Calculated properties

With PBEsol, we obtain for Bi substituting for Se in K2Se (I4/mmm) (under +1.5% of biaxial strain in the (001) plane, 1 in 8) a cell length a of 5.468 Å, a length of lattice vector c of 7.702 Å, an average nearest-neighbor distance at the 8-coordinate dopant site of 3.503 Å and a relative change in volume per atom of 2.140 %.

Calculations on a neutral gallium-on-phosphorus antisite defect (GaP) (site 2 of 5) in Ga₄Al₂P₅As (Pmm2) (48-atom cell, from the pure elements) with MACE-MPA-0+D3(BJ) (machine-learned potential) yield a defect formation energy of 1.6 eV.

With WC, we obtain for a (100)-oriented surface of PtNiGe₂ (Pmn2₁) (3.6 Å film) a work function φ of 4.9 eV.

Calculations on a (112̄0)-oriented surface of InGaSb₂ (P3m1) (9.1 Å film) with LDA (remark: doubtful: it includes the strain energy of another functional's geometry) yield a γ_surf of 0.5 J/m².

Calculations on a neutral missing bismuth atom (VBi) in Na₆TlBi (R3̄m) (32-atom cell, from the pure elements) with LDA (remark: doubtful: it includes the strain energy of another functional's geometry) yield a defect formation energy of 1.8 eV.

With PBE+D3(BJ), we obtain for a two-dimensional (2D) nanosheet of BiSbS₃ (C2/m) (2 layers) an energy of cleavage of 0.3 J/m².

With PBE, we obtain for a (101̄0)-oriented surface of ScAlN₂ (R3̄m) (3.5 Å film) an ionization energy of 4.4 eV.

With PBE, we obtain for a neutral missing silicon atom (VSi) (site 4 of 10) in GeSi₅ (P3m1) (48-atom cell) an average outward relaxation of the first-neighbor shell around the defect of 0.416 Å and a largest displacement of a host atom of 0.675 Å.

With LDA, we obtain for Au₃Li (Pm3̄m) (remark: doubtful) a density of states N(E) averaged over approximately EF ± 0.2 eV of 0.249 states/eV per atom.

With PET-OMAD-S (machine-learned potential), we obtain for a sheet of Al5GaSe3S3 an enthalpy of mixing from the two-dimensional end members Ga₂SeS and Al₂SeS of the same structure type of 3.299 meV/atom.

Calculations on lead at the indium position (PbIn) in Sc₃InN₄ (R3̄m) (1 in 4) with LDA (remark: doubtful: it includes the strain energy of another functional's geometry) yield a substitutional energy of 2.1 eV.

With PBEsol, we obtain for a (100)-oriented surface of Nb₅V₂ (C2/m) (9.3 Å film) a work function φ of 4.0 eV.

Calculations on Ca2ZrTiO6 (C2/m) with PBE yield a mean interatomic distance between titanium and its 6 nearest neighbouring atoms of 1.981 Å and a mean interatomic distance between zirconium and its 6 nearest neighbouring atoms of 2.097 Å.

With LDA, we obtain for YLuNi₂Sb₂ (P4̄m2) a theoretical band gap of 0.2 eV.

With PBE, we obtain for a (110)-oriented surface of CoNiSi (F4̄3m) (7.6 Å film) a mean nearest-neighbor separation of 2.252 Å, a z_max − z_min of the slab's atomic positions of 6.236 Å and a minimum distance between any two atoms of 2.199 Å.

Calculations on Zn₃S₂Se (P2₁) with r²SCAN yield a cell length a of 5.487 Å, a unit-cell edge length b of 5.471 Å and a length of lattice vector c of 8.656 Å.